Simulation summary

r²SCAN+rVV10 run on Mo6 cluster on freestanding monolayer MoS2 with one in 16 top S atoms missing, most stable structure located, not reacted with the substrate (remark: this method missed its lab check; each separated part has a vacancy of its own; rests on an intact structure that is metastable against reacting with the surface; the program warned about an electronic state) finished: fragmentation energy, N → 4 + 2 atoms, both fragments adsorbed = 1.01 eV, fragmentation energy, N → 3 + 3 atoms, both fragments adsorbed = 1.85 eV
transition-state theory on r²SCAN+rVV10 run on amorphous HfO2 with 6.7 OH per nm², tetrakis(tert-butoxo)hafnium adsorbed on a full inhibitor layer of acetylacetone (enol) (bound by Hacac + OH* → C5H7O2* + H2O; 3.3 per nm²), 1.19 nm² cell, gas at 10 Pa (remark: not checked against measurements; crowded by its periodic images; one patch of a glass that a learned potential made; with estimated vibrations) finished: log10 of the equilibrium fractional coverage of the molecular (non-dissociated) precursor state at 250 °C, ignoring its reactions = -8.1
rev-vdW-DF2 run on surface reaction CH3CNCH3* → CH3NCCH2* + H* on the Si-terminated IrSi(011) surface (axes b < a < c) finished: stretched C-H bond length in the TS geometry (bond breaking) = 1.71 Å, TS imaginary mode frequency with a frozen slab (absolute value) = 572 1/cm, net Bader charge on the adsorbate in the activated complex = -0.66 e, zero-point energy correction to the forward activation energy = -0.17 eV
r²SCAN-D4//ωB97X-D3(BJ) run on gas-phase dissociative ionization e⁻ + MePO3H2 → CH3P(O)OH + OH⁺ + 2 e⁻, parent molecule: methylphosphonic acid (remark: not checked against measurements) finished: thermodynamic threshold (T = 0 K) = 17.85 eV
r²SCAN on r²SCAN+rVV10 geometries run on amorphous silicon oxycarbide with 9% C and no H (modelled as Si42C10O64), reaction Si-C + HF → Si-F + H-C of one molecule with one Si-C bond, at one 1.97 Å bond picked for a low transition state, with the attacked Si bonded to 2 O and 2 C, and the leaving C to 4 Si at angles of 84°, 104° and 129° to the bond (remark: barely checked against measurements; the glass is a bond-switching model; probably about 0.2 eV too low, to judge by coupled cluster on molecules) finished: transition-state energy relative to the gas-phase molecule and pristine glass = 0.88 eV, barrier height from the molecule's lowest-energy configuration adjacent to the bond = 1.29 eV
RPBE on r²SCAN geometries run on tungsten in #229, substitutional Fe on the W site at the maximum of the generalized stacking fault energy (GSFE) curve for 1/2[1-11] slip on the (110) plane (remark: not checked against measurements) finished: E_seg at the site nearest the fault plane, negative for binding = -0.446 eV
r²SCAN with semicore states run on amorphous oxide of In and Zn in the atomic ratio 1:1, O atom (bonded to 2 In and 2 Zn at 1.94 to 2.18 Å) (the higher in coupling of 2 such), non-defective cell, melt-quench realization 2 (remark: such values missed their lab check; a learned potential made the glass) finished: NQCC C_Q for ¹⁷O = 2.74 MHz
PBEsol with a finer k-mesh on r²SCAN+rVV10 geometries run on a shorted capacitor of polar (Pca21) Hf0.5Zr0.5O2 (001) between Si-ended CoSi2(001) electrodes, 8 cation planes thick, ordered alloy, fluorite-type CoSi2 strained to fit the film, abrupt single-domain model, polarization counted from cubic fluorite (remark: the same calculation in r2SCAN+rVV10 missed its lab check; the electrode is strained by up to 5.1%; includes any change in the interface's bonding) finished: electron barrier change ΔΦn upon polarization switching (away from the electrode minus toward it) = 0.07 eV
ωB97M-V//ωB97X-D3(BJ) run on gas-phase ion-pair formation e⁻ + Ta(OMe)3 → Ta(OMe)2⁺ + OCH3⁻ + e⁻ (remark: not checked against measurements; a ground state's spin is unsure) finished: thermodynamic threshold (T = 0 K) = 9.94 eV
r²SCAN+rVV10 run on OH-terminated amorphous SiO2 (4.1 OH nm⁻²), reaction [C7H17NO2Si]H* + MoCl5 → [C7H17NO2Si]MoCl4* + HCl at a full inhibitor layer of (3-aminopropyl)triethoxysilane (bound by APTES + H* → SiC7H18NO2* + C2H6O; 1.4 per nm²), less one molecule per cell,, A = 1.45 nm² per cell (remark: an unconfirmed saddle; one patch of a glass that a learned potential made; the slab has a lower form) finished: reacting H-Cl distance at the transition state = 1.41 Å, reacting Mo-N distance at the transition state = 2.00 Å, reacting N-H distance at the transition state = 1.54 Å, reacting Mo-Cl distance at the transition state = 2.78 Å
r2SCAN meta-GGA run on S interstitial at the asymmetric 70° (10 -6 -4 1)/(8 -6 -2 -9) grain boundary in hcp Ru, rank 69 among 76 sites, lowest MLIP energy first, solute density 0.99 nm⁻² finished: closest S-Ru approach = 2.16 Å, net atomic charge of the S solute from Bader analysis = -0.55 e, volume of the Voronoi polyhedron around the S solute = 11.7 Å³
rev-vdW-DF2 run on the reaction CH4* → CH3* + H* on Si-terminated C54-TiSi2(111) (remark: this method missed its lab check) finished: transition-state energy relative to the adsorbed reactant = 1.38 eV, TS energy vs. gas-phase reactant = 1.25 eV
DFT (PBEsol) run on ZrO2 in the tetragonal P42/nmc structure with Sb replacing 6.25% of the cations, charge-balanced by vacancies on 1.56% of the O sites, fully relaxed Zr30Sb2O63 supercell, one special quasi-random structure (remark: the same calculation in r2SCAN+rVV10 missed its lab check; the tetragonal cell is distorted, and is tetragonal only on average) finished: mean static dielectric constant at fixed strain = 41.1, smallest principal component of the clamped static dielectric tensor = 24.6, middle eigenvalue of the static dielectric tensor at fixed strain = 47.4, highest principal static k value at fixed strain = 51.4
HSE06 hybrid DFT run on indium gallium zinc oxide in #160, In-site Nb (Nb_In), ordered approximant, net defect charge +2 e (remark: its small supercell probably lowers the symmetry) finished: nearest-neighbor Nb–O distance = 1.96 Å, spring constant for stretching between niobium and the closest oxygen atom = 8.2 eV/Å², interatomic distance r(Nb–O) to the 2nd through 3rd closest O atoms = 1.97 Å, bond-stretching force constant between niobium and each of its 2nd to 3rd closest oxygen atoms = 7.7 eV/Å², niobium–oxygen separation for the 4th to 5th closest neighbouring oxygen atoms = 2.05 Å, bond-stretching force constant k between Nb and its 4th through 5th closest O atoms = 2.7 eV/Å²
HSE06 on r²SCAN+rVV10 geometries run on La-doped monoclinic Hf0.5Zr0.5O2 (P21/c) with La on 6.25% of cation sites and charge-compensating vacancies on 1.56% of O sites, on a (001) polar-phase template at -2% epitaxial strain, in its own energetically favored orientation, one Hf15Zr15La2O63 quasirandom configuration (remark: not checked against measurements) finished: ΔE vs. polar Pca21 film = -22.3 meV per formula unit
HSE06 ΔSCF on r²SCAN geometries run on hexagonal lanthana in #164, La-site Al (Al_La), charge 0, atom: O with 1 Al at 1.79 Å and 3 La at 2.54 to 2.65 Å, 1.8 Å from the defect (remark: such values missed their lab check) finished: O 1s binding energy shift with respect to the corresponding site in the pristine bulk = 0.39 eV, O 1s core-level shift with respect to the site-averaged pristine bulk value = 0.52 eV
rev-vdW-DF2 run on CHC adsorbed on Co/Si-terminated CoSi(100) precovered with 16.2 Si per nm², 1.17 nm² cell (remark: the surface itself rearranges; the layer rearranges into a lower form than its reference; the layer is metastable) finished: q_ads (Bader) = -2.76 e, Δφ on adsorption = 0.15 eV, highest-frequency harmonic mode of the adsorbate = 2955 1/cm
HSE06 hybrid DFT run on C15 CsBi2, geometry optimized at the r²SCAN level (remark: without dispersion, so weakly bound layers or chains may lie too far apart) finished: product of bulk resistivity and electron mean free path, ρ₀λ, for constant mean free path = 15.6 ×10⁻¹⁶ Ω m²
ωB97M-V//ωB97X-D3(BJ) run on the gas-phase dissociation IrI2⁺ → IrI⁺ + I (remark: not checked against measurements; includes a large, rough spin-orbit shift; a ground state's spin is unsure) finished: energy of dissociation at 0 K = 2.10 eV
transition-state theory on RPBE//r²SCAN+rVV10 run on bare (110) facet of IrO2, etch step CH3F(g) → CH3 (on 1 O) + F (on 1 Ir) (CH3F breaking its C-F bond), surface area of 1.20 nm² per cell (remark: not checked against measurements; a lower path may exist; a structure isn't fully relaxed) finished: log10 of the reaction rate per free site (s⁻¹) from the gas at 1 Torr and 250 °C = -7.7, log10 of the reaction rate per free site (s⁻¹) from the gas at 1 Torr and 600 °C = -3.4, log10 of the first-order rate constant in s⁻¹ for reaction of the adsorbed reactant at 25 °C = -7.3, log10 of the first-order rate constant in s⁻¹ for reaction of the adsorbed reactant at 250 °C = 1.4
r²SCAN+rVV10 run on non-defect In-O bond near the interface of a-InGaZn4O7 covered by a-Al2O3, 2.0 Å into the amorphous InGaZn4O7 from interface 2, total charge 0, reaction: In-O + H2O → In-OH + H-O (remark: one path at one site in one model; more than one step, with one saddle converged; not checked against measurements) finished: forward activation energy = 0.69 eV, reverse reaction barrier = 0.49 eV
CCSD(T)//ωB97X-D3(BJ) run on gaseous RhHF2, name: difluorohydridorhodium (remark: not checked against measurements) finished: IP_vert = 10.84 eV, adiabatic ionisation potential (AIP) = 10.68 eV, electron affinity (vertical) = 2.74 eV, EA_ad = 2.99 eV, VDE of the anion = 3.28 eV
LAK + Boltzmann transport run on Mo-terminated A15 Mo3Si(111) with a flat, clean surface, primitive surface cell (remark: the same calculation in r2SCAN missed its lab check on pure metals) finished: drift-momentum loss fraction 1 − p on electron scattering (specular = 0) = 1.105, surface-scattering contribution to the resistivity–thickness product per surface, thick-film limit = 18.26 μΩ cm nm, unrelaxed 1 − p, with p the Fuchs specularity parameter (0 for specular reflection) = 1.135, resistivity increase due to surface scattering times film thickness, per surface, for thick films with specularity set to zero = 16.52 μΩ cm nm
a collision-limit estimate on CCSD(T)//PBE0-D3(BJ) run on the gas-phase reaction VHCl3 → VCl3 + H (remark: not checked against measurements; the program warned about an electronic state) finished: common logarithm of an upper bound on the high-pressure-limit rate constant in s⁻¹ at 200 °C = -6.1, common logarithm of an upper bound on the high-pressure-limit rate constant in s⁻¹ at 300 °C = -2.3, common logarithm of an upper bound on the high-pressure-limit rate constant in s⁻¹ at 400 °C = 0.5
r²SCAN+rVV10 run on glassy Ta2O5, reaction Ta-O + H2O → Ta-OH + H-O of one molecule with one Ta-O bond, at one 1.92 Å bond picked for a low product, with the attacked Ta bonded to 6 O, and the leaving O to 2 Ta at an angle of 143° to the bond, in the product (remark: a learned potential made the glass; other bonds change too; the attacked bond doesn't fully break) finished: distance of the departing oxygen atom from the attacked tantalum atom = 2.12 Å, d(Ta–O) between the attacked atom and the O from the molecule = 2.07 Å, O(molecule)–H(transferred) distance = 2.97 Å, internuclear distance r from the migrating H to the leaving-group O = 0.98 Å
r²SCAN+rVV10 run on monoclinic P21/c Hf0.5Zr0.5O2 with uncompensated V_O on 3.12% of the O sites, on a (001) polar-phase template at 0% epitaxial strain, in its own energetically favored orientation, one Hf16Zr16O62 quasirandom configuration (remark: not checked against measurements) finished: mean static dielectric constant at fixed strain = 18.8, strain-clamped static relative permittivity normal to the film, longest cell axis out of plane and unique twofold axis in plane = 15.7, ε∞ (mean) = 5.18, smallest principal component of the clamped static dielectric tensor = 15.5, middle eigenvalue of the static dielectric tensor at fixed strain = 19.8, highest principal static k value at fixed strain = 21.2
RPBE on r²SCAN geometries run on tantalum nitride in #187, Ni impurity, element-rich limits at μi = μi(pure element) or where a vacancy formation energy reaches zero, other compounds neglected (remark: the same calculation in r2SCAN missed its lab check; may not be converged with the cell's size; this route is in doubt) finished: activation energy for N-vacancy-mediated diffusion at equilibrium under Ta-rich conditions, referenced to the most stable site = 6.08 eV, equilibrium activation energy Q for diffusion via N vacancies in the N-rich limit, measured from its lowest-energy site = 11.75 eV
r²SCAN + T-matrix and Boltzmann transport run on zinc-blende GaAs in F-43m, C on As's site, charge -1, no free-carrier scattering, 1e20 defects/cm³ (remark: this method missed its lab check on dopants that give free carriers; the defect's scattering is probably a little low) finished: lattice thermal conductivity κL at 300 K for a boundary mean free path of 20 nm = 5.56 W/mK, lattice thermal conductivity κL at 300 K for a boundary mean free path of 100 nm = 11.4 W/mK, lattice thermal conductivity κL at 300 K for a boundary mean free path of 1000 nm = 21.2 W/mK
r²SCAN-D4//ωB97X-D3(BJ) run on gas-phase bond fission of SiCl2(NCO) yielding SiCl(NCO) + Cl (remark: not checked against measurements) finished: bond dissociation energy at 0 K = 3.18 eV
transition-state theory on rev-vdW-DF2//r²SCAN+rVV10 run on (110) face of silicon capped with chlorine atoms, reaction SiH4(g) + Cl* → SiH3* + HCl(g) (exchange with a surface group; the two bonds swap partners) at a surface Si atom, A = 1.25 nm² per surface cell (remark: not checked against measurements; includes the strain of a crowded layer) finished: log10 of the reaction rate per free site in s⁻¹ from the gas at 1 Torr and 400 °C = -21.8, log10 of the reaction rate per free site in s⁻¹ from the gas at 1 Torr and 600 °C = -16.2, log10 of the reaction rate per free site in s⁻¹ from the gas at 1 Torr and 800 °C = -12.6, log10 of the reaction rate per free site in s⁻¹ from the gas at 1 Torr and 1000 °C = -10.1
HSE06 hybrid DFT run on an O vacancy near the interface of amorphous Al2O3 on amorphous InGaZnO4, 1.4 Å into the amorphous Al2O3 from interface 2, total charge +1, reaction: H in the O vacancy → the vacancy + H on a nearby anion (remark: one path at one site in one model; may include a change elsewhere in the stack; more than one step, with one saddle converged; not checked against measurements) finished: forward activation energy = 2.30 eV
PBEsol (partly with r²SCAN force constants) + T-matrix and Boltzmann transport run on 4H-silicon carbide, C-site Cu (Cu_C), 4H crystal with 1E20 cm-3 defects of charge +3, Cu sitting off the k-type C lattice site, carrier-phonon scattering omitted (remark: the same calculation in r2SCAN missed its lab check on dopants that give free carriers; the defect's scattering is probably a little low; may not be converged in the phonon mesh; from a small supercell, whose images affect the defect strongly) finished: κL (⊥ c, 300 K) = 138 W/mK, κL ∥ c at 300 K = 126 W/mK